{"compound": "Ruddlesden-Popper Sr2MnO4", "system": "(100) in-plane biaxial strain of +2.4%, no out-of-plane cell relaxation", "lab value": "unstrained Sr2MnO4 (K2NiF4 type, I4/mmm): ordered moment = 2.42 μB (for Mn, along c, neutron diffraction)", "method": "DFT (r2SCAN)", "remark": "not the ground state", "highest spin magnetic moment among all atomic sites [μB]": 2.597, "energy relative to the unstrained structure [meV/atom]": 14.22, "average in-plane stress (tensile positive) [GPa]": 6.869}
{"compound": "SrPtO3", "space_group": "Cmcm, #63", "method": "hybrid DFT (HSE06)", "calculated bandgap energy [eV]": 2.89}
{"compound": "Zr3Ti3CuSe2", "space_group": "P-62m", "method": "hybrid DFT (HSE06)", "calculated bandgap energy [eV]": 0.00}
{"compound": "POFCl2", "space_group": "P2_1/c, #14", "system": "at 4 GPa", "method": "HSE06+D3(BJ)", "remark": "without LO-TO splitting", "highest Γ-point phonon frequency [cm⁻¹]": 1357}
{"compound": "BaNi3Ga2", "space_group": "P6/mmm", "method": "DFT (PBEsol)", "intrinsic resistivity at 300 K [uOhm cm]": 18.0}
{"compound": "RbMgSbI6", "space_group": "P312, #149", "method": "PET-OMAD-S (machine-learned potential)", "lowest zone-centre optic mode frequency (negative when imaginary) [cm⁻¹]": 21.84}
{"compound": "rhombohedral Se", "space_group": "R-3, #148", "system": "at 2 GPa", "method": "rVV10", "lowest zone-centre optic mode frequency (negative when imaginary) [cm⁻¹]": 88.81}
{"compound": "Fe3Pt2Ni", "space_group": "P4/mmm, #123", "method": "EAM (force field)", "largest normal-mode wavenumber at the simulation cell's Brillouin-zone center [cm⁻¹]": 294.1}
{"compound": "LiTaPtCd", "space_group": "F-43m, #216", "method": "DFT (PBEsol)", "elastic modulus C44 [GPa]": 109.5, "Voigt-Reuss-Hill Poisson ratio ν_VRH": 0.312, "longitudinal acoustic velocity (polycrystalline average) [km s⁻¹]": 4.418, "transverse sound velocity vt of the polycrystalline aggregate [km s⁻¹]": 2.310, "Debye temperature derived from elastic moduli [K]": 308.4}
{"compound": "ordered Ta0.25Nb0.75NO", "space_group": "Cm, #8", "method": "DFT (PBEsol)", "average volume per atom [Å³/atom]": 13.4}
{"compound": "ordered Ga0.8Al0.2As0.4Sb0.6", "space_group": "Imm2, #44", "method": "DFT (r2SCAN)", "lowest zone-centre optic mode frequency (negative when imaginary) [cm⁻¹]": 54.05, "average κL at room temperature [W/(m K)]": 21.15, "Tr(κL)/3 at room temperature with zero isotopic mass variance [W/(m K)]": 21.49}
{"compound": "Nb5Pd", "space_group": "Cmmm", "system": "+2% biaxial strain in the (010) plane", "method": "hybrid DFT (HSE06)", "density of states within about 0.2 eV of the Fermi energy [states/eV per atom]": 0.679, "energy relative to the unstrained structure [meV/atom]": 10.79, "average in-plane stress (tensile positive) [GPa]": 4.797}
{"compound": "Cd2Br3Cl3", "space_group": "C2", "method": "evGW0@r2SCAN", "calculated bandgap energy [eV]": 5.69}
{"compound": "Zr3C2As", "space_group": "P6_3/mmc, #194", "method": "PET-OMat-S (machine-learned potential)", "lowest zone-centre optic mode frequency (negative when imaginary) [cm⁻¹]": 73.77}
{"compound": "SrHfCu4Al2", "space_group": "P-6m2", "method": "DFT (r2SCAN)", "density of states within about 0.2 eV of the Fermi energy [states/eV per atom]": 0.462}
{"compound": "Pb2Se3S", "space_group": "Fmm2", "method": "DFT (PBEsol)", "average volume per atom [Å³/atom]": 25.4}